First-principles data

- cubic Dy2O3, (201) slab, terminated by O over Dy, DyO2, 2 O and O, from the bulk band edges: r2SCAN (remark: 4f levels left out) electron affinity χ 1.64 eV
- monoclinic ZrO2 (P21/c), Ta on Zr's site next to interstitial H: r2SCAN E_bind (Ta_Zr⁺¹ + H_i⁺¹ -> (Ta_Zr–H_i)⁺², positive = bound) -0.11 eV, E_bind (Ta_Zr⁺¹ + H_i⁻¹ -> (Ta_Zr–H_i)⁰, positive = bound) 0.45 eV, E_bind (Ta_Zr⁰ + H_i⁻¹ -> (Ta_Zr–H_i)⁻¹, positive = bound) 0.14 eV
- BaMgZn2Al (I-4m2), (101) surface, ending in Mg over Zn: r2SCAN vacuum work function 3.49 eV
- Sn5Se4 (P2_1/c), (10-1) slab, terminated by Se over Sn, Sn and Sn, from the bulk band edges: HSE06 VBM depth below vacuum 4.81 eV
- Sr3Ga3SbSi2O14 (P321), Li on Sr's site: HSE06 (remark: further charges may be stable) ε(0/−1) − E_v 1.15 eV, E_c − ε(0/−1) 4.36 eV
- chalcopyrite MgGeSb2, substitutional Eu impurity at the Mg site (Eu_Mg), under the most favorable growth conditions for the defect: r²SCAN+rVV10 with HSE06 band edges formation energy at the VBM for charge state -3 5.57 eV
- Fe1.25Ga0.75O3 (R-3c), random alloy: HSE06 calculated band gap 3.46 eV
- half-Heusler RuVSb (F-43m), substitutional N impurity at the Sb site (N_Sb), under the most favorable growth conditions for the defect: r²SCAN with HSE06 band edges formation energy at the VBM for charge state +4 4.43 eV, formation energy at the VBM for charge state +3 4.51 eV
- CrB-type SrGe, (001) slab, terminated by a half-occupied layer of SrGe over SrGe: r2SCAN surface formation energy 0.68 J/m²
- CoNa4O4 (P-1), (10-1) slab, terminated by Na over NaO, from the bulk band edges: r²SCAN+U electron affinity χ 1.82 eV
- AlPt2 (Pnma), (100) slab, terminated by Pt over Pt and Al: r2SCAN vacuum work function 4.69 eV
- alpha-V2Cu2O7, (110) slab, terminated by 3 O (out of CuVO4) over CuVO (out of CuVO4) and V: r2SCAN site-projected magnetic moment of the outermost Cu atoms 0.59 μB
- TbLiSe2 (R-3m), Tb vacancy defect (v_Tb): r²SCAN with HSE06 band edges (remark: further charges may be stable) number of unpaired electrons outside 4f shells in charge state +1 0.00, number of unpaired electrons outside 4f shells in charge state -2 1, number of unpaired electrons outside 4f shells in charge state -3 0.00
- TiTlLi3S4 (P-43m), substitutional Co impurity at the Li site (Co_Li): r²SCAN+rVV10 with HSE06 band edges (remark: further charges may be stable) PL FWHM (300 K, hole capture, initial charge 0) 0.31 eV
- SiSe2 (P2_1/c), native Se interstitial (Se_i), under the most favorable growth conditions for the defect: r²SCAN+rVV10 with HSE06 band edges (remark: further charges may be stable) formation energy for E_F in the middle of the band gap 0.88 eV
- CuYBaSe3 (Cmcm), interstitial H (H_i), under the most favorable growth conditions for the defect: r²SCAN+rVV10 with HSE06 band edges (remark: further charges may be stable) formation energy at the VBM for charge state +1 1.00 eV, formation energy at the VBM for charge state 0 2.21 eV, formation energy at the VBM for charge state -1 3.42 eV